interface-adjacent O vacancy in the SiO2/4H-SiC(1-100) heterostructure, distance to interface 2 = 0.3 Å, in a-SiO2, Si coordination number 2 / HSE06 (remark: one site in one model; shallow levels aren't counted) / equilibrium charge state for E_F = E_VBM of 4H-SiC 2 e / equilibrium charge state at E_F = E_C in 4H-SiC 0.00 e